First-principles data

Compound  Space group  Theory  Volume [Å³/atom]
Al4Si2SeS  I-4  MACE-MPA-0 (machine-learned potential)  22.6